Relaxed structures from a DFT study of O on C's site at the Si core of the Frank partial of vacancy type in SiC (P63mc)

They can include metastable forms and reference structures, such as a clean host or a free molecule. Learned potentials proposed many of the starting structures, and made any amorphous part.

The defect in the perfect supercell (C383OSi384), relaxed in r2SCAN:
768
Lattice="15.992 -20.1532 0 15.992 20.1532 0 0 0 12.3107" pbc="T T T"
C 10.661 -13.225 0
C 15.992 -13.214 -0.001
Si 14.213 -12.587 0
Si 19.548 -12.586 -0.001
C 8.884 -10.702 0
C 14.214 -10.694 0
C 19.546 -10.694 0
Si 10.659 -10.075 0
Si 15.991 -10.07 0
Si 21.324 -10.073 0
C 10.66 -8.187 0
C 15.992 -8.184 0
C 21.324 -8.185 0
Si 7.106 -7.561 0
Si 12.436 -7.555 0
Si 17.769 -7.553 0
Si 23.102 -7.556 0
C 7.107 -5.666 -0.001
C 12.436 -5.661 0
C 17.769 -5.66 0
C 23.101 -5.662 0
Si 5.326 -5.048 0.004
Si 10.658 -5.039 0
Si 15.991 -5.037 0
Si 21.325 -5.038 0
Si 26.658 -5.042 0
C 5.325 -3.153 0
C 10.658 -3.15 0
C 26.659 -3.151 0.002
C 15.991 -3.149 0
C 21.325 -3.15 0
Si 3.541 -2.536 0.019
Si 8.879 -2.521 0
Si 14.213 -2.519 0
Si 19.548 -2.519 0
Si 24.883 -2.521 0.001
C 3.513 -0.622 0.019
C 8.878 -0.625 0.001
C 14.213 -0.625 0
C 19.548 -0.626 0
C 24.884 -0.625 0.001
C 30.245 -0.623 0.023
Si 5.318 0.002 0.008
Si 10.657 -0.002 0
Si 15.991 -0.003 0
Si 21.326 -0.002 0
Si 26.66 -0.001 0.001
C 5.327 1.893 0.001
C 10.658 1.886 0
C 15.991 1.885 0
C 21.325 1.886 0
C 26.657 1.888 0
Si 7.107 2.52 -0.001
Si 12.436 2.516 0
Si 17.769 2.515 0
Si 23.102 2.517 0
Si 28.431 2.525 -0.001
C 7.107 4.415 -0.001
C 12.436 4.41 0
C 17.769 4.409 0
C 23.101 4.411 0
C 28.432 4.42 -0.001
Si 10.66 5.035 0
Si 15.991 5.032 0
Si 21.323 5.034 0
Si 26.653 5.04 0
C 10.66 6.923 0
C 15.992 6.919 0
C 21.324 6.921 0
Si 8.885 7.557 0
Si 14.214 7.55 0
Si 19.546 7.55 0
Si 24.875 7.557 0
C 14.214 9.443 0
C 19.547 9.443 -0.001
C 8.884 9.451 0
Si 10.662 10.073 0
Si 15.992 10.065 0
C 10.662 11.962 0
Si 12.44 12.589 0
C 12.441 14.485 0
Si 14.24 17.616 -0.001
Si 15.099 -17.602 1.539
C 15.103 -15.718 1.539
Si 13.324 -15.104 1.539
Si 18.661 -15.098 1.539
C 13.325 -13.218 1.539
C 18.658 -13.214 1.539
Si 11.548 -12.591 1.539
Si 16.881 -12.585 1.539
C 11.549 -10.697 1.539
C 16.881 -10.693 1.539
C 22.211 -10.697 1.539
Si 13.325 -10.072 1.539
Si 18.658 -10.07 1.539
C 7.995 -8.191 1.539
C 13.325 -8.185 1.539
C 18.658 -8.184 1.539
C 23.989 -8.188 1.539
Si 9.77 -7.557 1.539
Si 15.102 -7.553 1.539
Si 20.435 -7.554 1.539
Si 25.767 -7.559 1.539
C 9.771 -5.663 1.539
C 15.102 -5.66 1.539
C 20.435 -5.66 1.539
C 25.768 -5.664 1.539
Si 7.992 -5.041 1.539
Si 13.325 -5.038 1.539
Si 18.658 -5.037 1.539
Si 23.992 -5.039 1.539
C 2.701 -3.223 1.539
C 7.991 -3.151 1.539
C 23.992 -3.15 1.539
C 29.33 -3.152 1.539
C 13.324 -3.15 1.539
C 18.658 -3.149 1.539
Si 6.21 -2.524 1.539
Si 11.546 -2.52 1.539
Si 16.881 -2.519 1.539
Si 22.215 -2.52 1.539
Si 27.554 -2.524 1.539
C 6.208 -0.625 1.539
C 11.546 -0.625 1.539
C 16.881 -0.626 1.539
C 22.216 -0.625 1.539
C 27.553 -0.625 1.539
O 0.889 -0.007 1.54
Si 7.99 -0.001 1.539
Si 13.324 -0.003 1.539
Si 18.659 -0.003 1.539
Si 23.993 -0.002 1.539
Si 29.322 0.006 1.539
Si 2.689 0.074 1.539
C 2.685 1.938 1.539
C 7.992 1.888 1.539
C 13.325 1.885 1.539
C 18.658 1.885 1.539
C 23.991 1.887 1.539
C 29.322 1.896 1.539
Si 4.457 2.549 1.539
Si 9.771 2.518 1.539
Si 15.102 2.515 1.539
Si 20.435 2.516 1.539
Si 25.767 2.519 1.539
C 4.449 4.435 1.539
C 9.771 4.412 1.539
C 15.102 4.409 1.539
C 20.435 4.41 1.539
C 25.767 4.414 1.539
Si 7.996 5.039 1.539
Si 13.325 5.033 1.539
Si 18.657 5.032 1.539
Si 23.989 5.036 1.539
C 7.995 6.927 1.539
C 13.325 6.92 1.539
C 18.658 6.919 1.539
C 23.989 6.924 1.539
Si 16.88 7.549 1.539
Si 6.22 7.563 1.539
Si 11.549 7.553 1.539
Si 22.211 7.553 1.539
C 11.548 9.446 1.539
C 16.881 9.441 1.539
C 22.212 9.446 1.539
Si 7.997 10.077 1.539
Si 13.326 10.067 1.539
Si 18.658 10.065 1.539
Si 23.986 10.074 1.539
C 18.66 11.949 1.539
C 13.324 11.953 1.539
Si 15.102 12.578 1.539
Si 20.441 12.578 1.539
C 15.1 14.465 1.539
C 20.447 14.458 1.539
Si 13.334 15.105 1.539
Si 18.661 15.077 1.539
Si 16.879 17.46 1.538
Si 15.981 -20.08 3.102
C 15.983 -18.216 3.096
Si 17.772 -17.601 3.083
C 17.77 -15.717 3.079
Si 15.991 -15.098 3.081
C 10.661 -13.225 3.078
C 15.992 -13.214 3.079
C 21.324 -13.219 3.079
Si 14.213 -12.587 3.078
Si 19.548 -12.586 3.079
C 8.884 -10.702 3.078
C 14.214 -10.694 3.078
C 19.546 -10.694 3.078
Si 10.659 -10.075 3.078
Si 15.991 -10.07 3.078
Si 21.324 -10.073 3.078
C 10.66 -8.187 3.078
C 15.992 -8.184 3.078
C 21.324 -8.185 3.078
Si 7.106 -7.561 3.078
Si 12.436 -7.555 3.078
Si 17.769 -7.553 3.078
Si 23.102 -7.556 3.078
C 7.107 -5.666 3.079
C 12.436 -5.661 3.078
C 17.769 -5.66 3.078
C 23.101 -5.662 3.078
Si 5.326 -5.048 3.074
Si 10.658 -5.039 3.078
Si 15.991 -5.037 3.078
Si 21.325 -5.038 3.078
Si 26.658 -5.042 3.078
C 5.325 -3.153 3.078
C 10.658 -3.15 3.078
C 26.659 -3.151 3.076
C 15.991 -3.149 3.078
C 21.325 -3.15 3.078
Si 3.541 -2.536 3.058
Si 8.879 -2.521 3.077
Si 14.213 -2.519 3.078
Si 19.548 -2.519 3.078
Si 24.883 -2.521 3.077
C 3.513 -0.622 3.059
C 8.878 -0.625 3.077
C 14.213 -0.625 3.078
C 19.548 -0.626 3.078
C 24.884 -0.625 3.077
C 30.245 -0.623 3.055
Si 5.318 0.002 3.07
Si 10.657 -0.002 3.078
Si 15.991 -0.003 3.078
Si 21.326 -0.002 3.078
Si 26.66 -0.001 3.077
C 5.327 1.893 3.077
C 10.658 1.886 3.078
C 15.991 1.885 3.078
C 21.325 1.886 3.078
C 26.657 1.888 3.078
Si 7.107 2.52 3.079
Si 12.436 2.516 3.078
Si 17.769 2.515 3.078
Si 23.102 2.517 3.078
Si 28.431 2.525 3.079
C 7.107 4.415 3.078
C 12.436 4.41 3.078
C 17.769 4.409 3.078
C 23.101 4.411 3.078
C 28.432 4.42 3.079
Si 5.334 5.049 3.08
Si 10.66 5.035 3.078
Si 15.991 5.032 3.078
Si 21.323 5.034 3.078
Si 26.653 5.04 3.078
C 10.66 6.923 3.078
C 15.992 6.919 3.078
C 21.324 6.921 3.078
Si 8.885 7.557 3.078
Si 14.214 7.55 3.078
Si 19.546 7.55 3.078
Si 24.875 7.557 3.078
C 14.214 9.443 3.078
C 19.547 9.443 3.079
C 8.884 9.451 3.078
Si 10.662 10.073 3.078
Si 15.992 10.065 3.078
Si 21.323 10.068 3.08
C 15.991 11.949 3.08
C 10.662 11.962 3.078
C 21.325 11.952 3.081
Si 12.44 12.589 3.078
Si 17.77 12.578 3.08
C 12.441 14.485 3.078
C 17.772 14.464 3.082
Si 15.991 15.077 3.082
C 15.975 16.929 3.11
Si 14.24 17.617 3.079
Si 15.097 -17.605 4.63
C 15.101 -15.718 4.623
Si 13.324 -15.104 4.619
Si 18.66 -15.102 4.62
C 13.325 -13.219 4.617
C 18.658 -13.217 4.618
Si 11.548 -12.591 4.617
Si 16.881 -12.586 4.618
C 11.549 -10.698 4.617
C 16.881 -10.693 4.617
C 22.212 -10.697 4.617
Si 7.995 -10.079 4.617
Si 13.325 -10.072 4.617
Si 18.658 -10.071 4.617
C 7.996 -8.191 4.617
C 13.325 -8.185 4.617
C 18.658 -8.184 4.617
C 23.989 -8.188 4.617
Si 9.771 -7.557 4.617
Si 15.102 -7.553 4.617
Si 20.435 -7.554 4.617
Si 25.767 -7.559 4.617
C 9.771 -5.662 4.617
C 15.102 -5.66 4.617
C 20.435 -5.66 4.617
C 25.767 -5.663 4.616
Si 7.993 -5.04 4.616
Si 13.325 -5.038 4.617
Si 18.658 -5.037 4.617
Si 23.991 -5.039 4.616
C 2.66 -3.152 4.61
C 7.991 -3.15 4.617
C 23.992 -3.15 4.616
C 29.323 -3.153 4.615
C 13.324 -3.15 4.617
C 18.658 -3.149 4.617
Si 6.212 -2.524 4.614
Si 11.546 -2.52 4.617
Si 16.881 -2.519 4.617
Si 22.215 -2.52 4.616
Si 27.55 -2.524 4.615
C 0.89 -0.622 4.578
C 6.204 -0.625 4.611
C 11.546 -0.625 4.617
C 16.881 -0.626 4.617
C 22.216 -0.625 4.616
C 27.557 -0.625 4.611
Si 2.664 0.007 4.617
Si 7.987 -0.002 4.614
Si 13.324 -0.003 4.617
Si 18.659 -0.003 4.617
Si 23.993 -0.002 4.616
Si 29.333 0.002 4.613
C 2.664 1.897 4.616
C 7.992 1.887 4.617
C 13.325 1.885 4.617
C 18.658 1.885 4.617
C 23.991 1.886 4.617
C 29.323 1.893 4.616
Si 4.443 2.526 4.618
Si 9.771 2.517 4.617
Si 15.102 2.515 4.617
Si 20.436 2.516 4.617
Si 25.767 2.519 4.617
C 4.442 4.421 4.616
C 9.771 4.412 4.617
C 15.102 4.409 4.617
C 20.435 4.41 4.617
C 25.767 4.413 4.617
Si 7.996 5.039 4.617
Si 13.325 5.033 4.617
Si 18.657 5.032 4.617
Si 23.989 5.036 4.617
C 7.996 6.927 4.617
C 13.325 6.921 4.617
C 18.658 6.919 4.617
C 23.989 6.924 4.617
Si 16.881 7.549 4.617
Si 6.221 7.562 4.618
Si 11.549 7.553 4.617
Si 22.211 7.553 4.617
C 11.548 9.446 4.617
C 16.881 9.442 4.617
C 22.212 9.446 4.618
Si 7.997 10.077 4.617
Si 13.325 10.067 4.617
Si 18.658 10.066 4.618
C 13.323 11.952 4.617
C 18.659 11.952 4.619
Si 15.101 12.577 4.623
Si 20.433 12.588 4.616
C 15.098 14.458 4.628
C 20.433 14.485 4.616
Si 13.333 15.105 4.617
Si 18.654 15.105 4.612
Si 16.869 17.616 4.599
Si -0.001 0.002 6.149
C 15.993 -18.26 6.155
Si 17.769 -17.626 6.157
C 17.769 -15.731 6.156
Si 15.993 -15.103 6.159
C 10.662 -13.226 6.156
C 15.993 -13.217 6.157
C 21.323 -13.223 6.156
Si 14.215 -12.589 6.156
Si 19.548 -12.588 6.156
C 8.885 -10.702 6.156
C 14.215 -10.696 6.156
C 19.547 -10.695 6.156
Si 10.66 -10.075 6.156
Si 15.992 -10.071 6.156
Si 21.324 -10.073 6.156
C 10.66 -8.187 6.156
C 15.992 -8.184 6.155
C 21.323 -8.185 6.156
Si 7.106 -7.56 6.155
Si 12.436 -7.555 6.156
Si 17.769 -7.553 6.155
Si 23.101 -7.556 6.155
C 7.105 -5.664 6.155
C 12.436 -5.661 6.156
C 17.769 -5.66 6.155
C 23.101 -5.662 6.155
Si 5.327 -5.043 6.154
Si 10.658 -5.039 6.156
Si 15.991 -5.037 6.155
Si 21.325 -5.038 6.155
Si 26.657 -5.041 6.155
C 5.325 -3.152 6.154
C 10.657 -3.15 6.155
C 26.658 -3.15 6.155
C 15.991 -3.149 6.155
C 21.325 -3.15 6.155
Si 3.547 -2.525 6.151
Si 8.879 -2.521 6.155
Si 14.213 -2.519 6.155
Si 19.548 -2.519 6.155
Si 24.882 -2.521 6.155
C 3.547 -0.624 6.152
C 8.876 -0.625 6.154
C 14.213 -0.625 6.155
C 19.549 -0.626 6.155
C 24.885 -0.625 6.154
C 30.213 -0.625 6.152
Si 5.325 0 6.155
Si 10.656 -0.002 6.155
Si 15.991 -0.003 6.155
Si 21.326 -0.003 6.155
Si 26.663 -0.002 6.154
C 5.328 1.89 6.155
C 10.658 1.886 6.155
C 15.991 1.885 6.155
C 21.325 1.885 6.155
C 26.657 1.887 6.155
Si 7.106 2.52 6.156
Si 12.436 2.516 6.155
Si 17.769 2.515 6.155
Si 23.102 2.517 6.155
Si 28.431 2.521 6.156
C 7.106 4.415 6.156
C 12.436 4.41 6.156
C 17.769 4.408 6.155
C 23.101 4.411 6.155
C 28.431 4.416 6.156
Si 5.331 5.042 6.156
Si 10.66 5.035 6.156
Si 15.991 5.032 6.155
Si 21.323 5.034 6.156
Si 26.653 5.039 6.156
C 10.66 6.923 6.156
C 15.992 6.919 6.156
C 21.324 6.921 6.156
Si 8.885 7.557 6.156
Si 14.215 7.551 6.156
Si 19.546 7.551 6.156
Si 24.876 7.557 6.156
C 14.215 9.444 6.156
C 19.547 9.444 6.156
C 8.884 9.452 6.156
Si 10.662 10.074 6.155
Si 15.994 10.066 6.157
Si 21.323 10.071 6.156
C 10.662 11.962 6.156
C 15.994 11.95 6.159
C 21.323 11.96 6.156
Si 12.44 12.591 6.155
Si 17.769 12.587 6.155
C 12.438 14.487 6.156
C 17.769 14.484 6.155
Si 15.991 15.104 6.152
C 15.995 17 6.154
Si 14.22 17.628 6.152
Si 15.105 -17.63 7.694
C 15.105 -15.734 7.694
Si 13.327 -15.112 7.694
Si 18.658 -15.108 7.694
C 13.327 -13.223 7.694
C 18.658 -13.22 7.694
Si 11.549 -12.593 7.694
Si 16.882 -12.586 7.694
C 11.55 -10.699 7.694
C 16.881 -10.693 7.694
C 22.212 -10.698 7.694
Si 7.995 -10.079 7.694
Si 13.326 -10.073 7.694
Si 18.658 -10.071 7.694
C 7.995 -8.19 7.694
C 13.326 -8.185 7.694
C 18.658 -8.184 7.694
C 23.989 -8.188 7.694
Si 9.771 -7.557 7.694
Si 15.102 -7.554 7.694
Si 20.435 -7.554 7.694
Si 25.766 -7.558 7.694
C 9.77 -5.662 7.694
C 15.102 -5.66 7.694
C 20.435 -5.66 7.694
C 25.766 -5.663 7.694
Si 7.992 -5.04 7.694
Si 13.325 -5.038 7.694
Si 18.658 -5.037 7.694
Si 23.991 -5.039 7.694
C 2.664 -3.153 7.694
C 7.991 -3.151 7.694
C 29.323 -3.152 7.694
C 13.324 -3.15 7.694
C 18.658 -3.149 7.694
C 23.992 -3.15 7.694
Si 6.212 -2.522 7.694
Si 11.546 -2.52 7.694
Si 16.881 -2.519 7.694
Si 22.215 -2.52 7.694
Si 27.547 -2.522 7.694
C 0.888 -0.625 7.694
C 6.211 -0.625 7.694
C 11.545 -0.625 7.694
C 16.881 -0.626 7.694
C 22.217 -0.625 7.694
C 27.549 -0.625 7.694
Si 2.663 0.001 7.694
Si 7.99 -0.002 7.694
Si 13.323 -0.003 7.694
Si 18.659 -0.003 7.694
Si 23.995 -0.002 7.694
Si 29.324 -0.001 7.694
C 2.664 1.891 7.694
C 7.992 1.887 7.694
C 13.324 1.885 7.694
C 18.658 1.885 7.694
C 23.991 1.886 7.694
C 29.322 1.889 7.694
Si 4.441 2.522 7.694
Si 9.77 2.517 7.694
Si 15.102 2.515 7.694
Si 20.436 2.516 7.694
Si 25.767 2.518 7.694
C 4.441 4.418 7.694
C 9.771 4.412 7.694
C 15.102 4.409 7.694
C 20.435 4.409 7.694
C 25.766 4.413 7.694
Si 7.996 5.038 7.694
Si 13.326 5.033 7.694
Si 18.657 5.032 7.694
Si 23.988 5.036 7.694
C 7.996 6.926 7.694
C 13.326 6.921 7.694
C 18.658 6.919 7.694
C 23.989 6.924 7.694
Si 16.881 7.549 7.694
Si 6.22 7.561 7.694
Si 11.55 7.554 7.694
Si 22.211 7.554 7.694
C 11.55 9.448 7.694
C 16.882 9.441 7.694
C 22.212 9.448 7.694
Si 7.997 10.077 7.694
Si 13.328 10.071 7.694
Si 18.658 10.069 7.694
C 13.327 11.959 7.694
C 18.658 11.958 7.694
Si 15.106 12.588 7.694
Si 20.433 12.591 7.694
C 15.105 14.485 7.694
C 20.433 14.487 7.694
Si 13.33 15.109 7.694
Si 18.655 15.109 7.694
Si 16.879 17.625 7.694
C 15.993 -18.26 9.234
Si 17.769 -17.626 9.232
C 17.769 -15.732 9.233
Si 15.993 -15.103 9.23
C 10.662 -13.226 9.233
C 15.993 -13.217 9.232
C 21.323 -13.223 9.233
Si 14.215 -12.589 9.233
Si 19.548 -12.588 9.232
C 8.885 -10.702 9.233
C 14.215 -10.696 9.233
C 19.547 -10.695 9.233
Si 10.66 -10.075 9.233
Si 15.992 -10.071 9.233
Si 21.324 -10.073 9.233
C 10.66 -8.187 9.233
C 15.992 -8.184 9.233
C 21.323 -8.185 9.233
Si 7.106 -7.56 9.233
Si 12.436 -7.555 9.233
Si 17.769 -7.553 9.233
Si 23.101 -7.556 9.233
C 7.105 -5.664 9.233
C 12.436 -5.661 9.233
C 17.769 -5.66 9.233
C 23.101 -5.662 9.233
Si 5.327 -5.043 9.234
Si 10.658 -5.039 9.233
Si 15.991 -5.037 9.233
Si 21.325 -5.038 9.233
Si 26.657 -5.041 9.233
C 5.325 -3.152 9.234
C 10.657 -3.15 9.233
C 26.658 -3.15 9.234
C 15.991 -3.149 9.233
C 21.325 -3.15 9.233
Si 3.547 -2.525 9.238
Si 8.879 -2.521 9.233
Si 14.213 -2.519 9.233
Si 19.548 -2.519 9.233
Si 24.882 -2.521 9.233
C 3.547 -0.624 9.237
C 8.876 -0.625 9.235
C 14.213 -0.625 9.233
C 19.549 -0.626 9.233
C 24.885 -0.625 9.235
C 30.213 -0.625 9.237
Si -0.001 0.002 9.24
Si 5.325 0 9.234
Si 10.656 -0.002 9.234
Si 15.991 -0.003 9.233
Si 21.326 -0.003 9.233
Si 26.663 -0.002 9.235
C 5.328 1.89 9.233
C 10.658 1.886 9.233
C 15.991 1.885 9.233
C 21.325 1.885 9.233
C 26.657 1.887 9.233
Si 7.106 2.52 9.233
Si 12.436 2.516 9.233
Si 17.769 2.515 9.233
Si 23.102 2.517 9.233
Si 28.431 2.521 9.232
C 7.106 4.415 9.233
C 12.436 4.41 9.233
C 17.769 4.408 9.233
C 23.101 4.411 9.233
C 28.431 4.416 9.233
Si 5.331 5.042 9.232
Si 10.66 5.035 9.233
Si 15.991 5.032 9.233
Si 21.323 5.034 9.233
Si 26.653 5.039 9.233
C 10.66 6.923 9.233
C 15.992 6.919 9.233
C 21.324 6.921 9.233
Si 8.885 7.557 9.233
Si 14.215 7.551 9.233
Si 19.546 7.551 9.233
Si 24.876 7.557 9.233
C 14.215 9.444 9.233
C 19.547 9.444 9.232
C 8.884 9.452 9.233
Si 10.662 10.074 9.233
Si 15.994 10.065 9.232
Si 21.323 10.071 9.233
C 10.662 11.962 9.233
C 15.994 11.95 9.23
C 21.323 11.96 9.233
Si 12.44 12.591 9.233
Si 17.769 12.587 9.233
C 12.438 14.487 9.232
C 17.769 14.484 9.233
Si 15.991 15.104 9.236
C 15.995 17 9.234
Si 14.22 17.628 9.236
Si 15.097 -17.605 10.759
C 15.101 -15.718 10.766
Si 13.324 -15.104 10.77
Si 18.66 -15.102 10.769
C 13.325 -13.219 10.772
C 18.658 -13.217 10.771
Si 11.548 -12.591 10.772
Si 16.881 -12.586 10.771
C 11.549 -10.698 10.772
C 16.881 -10.693 10.772
C 22.212 -10.697 10.771
Si 7.995 -10.079 10.771
Si 13.325 -10.072 10.772
Si 18.658 -10.071 10.771
C 7.996 -8.191 10.771
C 13.325 -8.185 10.772
C 18.658 -8.184 10.772
C 23.989 -8.188 10.772
Si 9.771 -7.557 10.772
Si 15.102 -7.553 10.772
Si 20.435 -7.554 10.772
Si 25.767 -7.559 10.772
C 9.771 -5.662 10.771
C 15.102 -5.66 10.772
C 20.435 -5.66 10.772
C 25.767 -5.663 10.772
Si 7.993 -5.04 10.772
Si 13.325 -5.038 10.772
Si 18.658 -5.037 10.772
Si 23.991 -5.039 10.772
C 2.66 -3.152 10.778
C 7.991 -3.15 10.772
C 23.992 -3.15 10.773
C 29.323 -3.153 10.773
C 13.324 -3.15 10.772
C 18.658 -3.149 10.772
Si 6.212 -2.524 10.774
Si 11.546 -2.52 10.772
Si 16.881 -2.519 10.772
Si 22.215 -2.52 10.772
Si 27.55 -2.524 10.773
C 0.89 -0.623 10.81
C 6.204 -0.625 10.777
C 11.546 -0.625 10.772
C 16.881 -0.626 10.772
C 22.216 -0.625 10.772
C 27.557 -0.626 10.778
Si 2.663 0.007 10.771
Si 7.987 -0.002 10.774
Si 13.324 -0.003 10.772
Si 18.659 -0.003 10.772
Si 23.993 -0.002 10.772
Si 29.333 0.002 10.776
C 2.664 1.897 10.773
C 7.992 1.887 10.772
C 13.325 1.885 10.772
C 18.658 1.885 10.772
C 23.991 1.886 10.772
C 29.323 1.893 10.772
Si 4.443 2.526 10.771
Si 9.771 2.517 10.772
Si 15.102 2.515 10.772
Si 20.436 2.516 10.772
Si 25.767 2.519 10.772
C 4.442 4.421 10.773
C 9.771 4.412 10.772
C 15.102 4.409 10.772
C 20.435 4.41 10.772
C 25.767 4.413 10.772
Si 7.996 5.039 10.771
Si 13.325 5.033 10.772
Si 18.657 5.032 10.772
Si 23.989 5.036 10.772
C 7.996 6.927 10.771
C 13.325 6.921 10.772
C 18.658 6.919 10.771
C 23.989 6.924 10.772
Si 16.881 7.549 10.772
Si 6.221 7.562 10.771
Si 11.549 7.553 10.772
Si 22.211 7.553 10.771
C 11.548 9.446 10.772
C 16.881 9.442 10.771
C 22.212 9.446 10.77
Si 7.997 10.077 10.772
Si 13.325 10.067 10.772
Si 18.658 10.066 10.771
C 13.323 11.952 10.771
C 18.659 11.952 10.77
Si 15.101 12.577 10.765
Si 20.433 12.588 10.772
C 15.098 14.457 10.76
C 20.433 14.485 10.772
Si 13.333 15.104 10.772
Si 18.654 15.105 10.776
Si 16.869 17.616 10.79
Si 15.981 -20.081 12.288
C 15.983 -18.216 12.293
Si 17.772 -17.602 12.305
C 17.77 -15.717 12.309
Si 15.991 -15.098 12.308
C 21.324 -13.219 12.309
Si 5.334 5.049 12.309
Si 21.323 10.068 12.309
C 15.991 11.949 12.309
C 21.325 11.952 12.307
Si 17.77 12.578 12.309
C 17.772 14.464 12.306
Si 15.991 15.076 12.306
C 15.974 16.928 12.277
